Al$_3$Ti (titanium trialuminide) [I4/mmm, no. 139], (100) surface plane, axes: 3.8 × 3.8 × 8.6 Å
functional: RPBE//rev-vdW-DF2
remark: not checked against measurements
work function: 4.27 eV

one extra H2O molecule (intact or dissociated into two OH groups) in amorphous In-Ga-Zn-O (In:Ga:Zn = 1:3:6), at a site beside a void where it rests at charge 0 as two hydroxyls, with O bonded to Ga at 1.94 Å, Zn at 1.97 Å, Zn at 2.25 Å, and O bonded to Zn at 1.95 Å, Zn at 1.97 Å
functional: HISS
remark: a learned potential made the glass; not checked against measurements, and a related check on crystals missed; one site in one model
energy of two hydroxyls relative to the intact molecule: -0.01 eV

amorphous In-Zn-O with In:Zn = 1:3, O atom (bonded to 3 In and 1 Zn at 1.99 to 2.36 Å), undefected host, quenched structure no. 4
functional: LAK on r2SCAN geometries
remark: such values missed their lab check; a learned potential made the glass; the sign means little, as η is near 1
nuclear quadrupole coupling constant C_Q of ¹⁷O: -1.98 MHz

CCC adsorbed on Ni(111)
functional: rev-vdW-DF2
remark: this method missed its lab check
formation energy with CH$_4$(g) and H$_2$(g) as reference states: 5.28 eV

rock-salt GaN co-doped with 6.25 at.% Zn and 2.08 at.% Mo (cation basis), σ = 0, single SQS configuration, Ga$_{44}$Zn$_3$MoN$_{48}$
functional: r²SCAN
remark: the same calculation in r2SCAN+rVV10 missed its lab check
ΔE relative to wurtzite: 874.5 meV per formula unit

Pca2₁ HfO$_2$ with 6.25% Ni on cation sites, compensated by vacancies on 3.12% of O sites, zero stress, single Hf$_{30}$Ni$_2$O$_{62}$ SQS cell, homogeneous polarization switching with polar and spacer layers interchanged
functional: r2SCAN+rVV10
remark: this method missed its lab check; another path to the same state is lower; real films switch at far lower fields
forward-switching intrinsic E$_c$, from the steepest gradient of the energy–polarization path: 18.9 MV/cm
homogeneous-switching coercive field from the path's steepest slope, backward: 16.9 MV/cm

short-circuited Pt(001)/BaTiO$_3$(001)/Pt(001) capacitor with a tetragonal P4mm film, 17 cation planes thick, ending in BaO, at -3% biaxial strain, fcc Pt strained to fit the film, single domain, planes counted from the interface that the polarization points away from
functional: r2SCAN+rVV10
remark: not checked against measurements; an interface reacted
average Bader charge of the cations in cation plane 7: 1.56 e
average Bader charge of the cations in cation plane 8: 2.26 e
average Bader charge of the cations in cation plane 9: 1.56 e
average Bader charge of the cations in cation plane 10: 2.26 e
average Bader charge of the cations in cation plane 11: 1.56 e
average Bader charge of the cations in cation plane 12: 2.26 e

ionization equilibrium [TaOCl(OH)$_3$(H$_2$O)]⁻ ⇌ H⁺ + [TaOCl(OH)$_4$]²⁻ in water
functional: LC-ωPBE-D3(BJ)/SMD//B3LYP-D4 with no outer waters and a literature proton hydration energy
remark: the same calculation in ωB97M-V/SMD missed its lab check; the method's mean absolute error on like measurements is 4.1 log units
pK_a at 25 °C: 8.9

Nb (niobium) [Im$\bar{3}$m, no. 229], free-standing 0.47 nm thick (110) film, at 300 K, for charge transport in the [1$\bar{1}$$\bar{1}$] direction in a slab of 2 atomic planes
functional: RPBE on rescaled r2SCAN geometries
remark: not checked against measurements
ballistic conductance per unit width at E − E$_F$ = -0.2 eV: 9.43 G₀/nm
ballistic conductance per unit width at E − E$_F$ = -0.1 eV: 9.91 G₀/nm
ballistic conductance per unit width at E − E$_F$ = +0.1 eV: 9.63 G₀/nm
ballistic conductance per unit width at E − E$_F$ = +0.2 eV: 9.57 G₀/nm

the gas-phase ion-pair formation e⁻ + LuBr2 → LuBr⁺ + Br⁻ + e⁻
functional: B2GP-PLYP-D3(BJ)//ωB97X-D3(BJ)
remark: not checked against measurements
thermochemical threshold at 0 K: 7.50 eV

clean C54-TiSi$_2$(001), reaction MoCl5 → MoCl4* + Cl* at a full inhibitor layer of acetylacetone (enol) (bound by Hacac → C5H7O2* + H*; 2.6 per nm²), surface cell area 1.57 nm²
functional: rev-vdW-DF2//r2SCAN+rVV10
remark: not checked against measurements; an unconfirmed saddle; its electronic state is in doubt; the adsorbed precursor is ionized, so this holds only at about one per cell; the inhibitors move aside, over an unknown barrier; the slab has a lower form
reaction barrier from the adsorbed state: -0.10 eV

Pt on Ta's site in amorphous Ta2N, mean over sites
functional: r²SCAN
remark: not checked against measurements; a learned potential made the glass; some hops differ from the host atom's; only 1 site gave a value; sites were chosen for an easy hop of the host's atom
binding energy with an adjacent tantalum vacancy, positive when binding is favorable: 0.28 eV
vacancy-mechanism activation energy referenced to Ta self-diffusion, ΔE$_m$ − E$_b$ with E$_b$ positive for attraction: -0.44 eV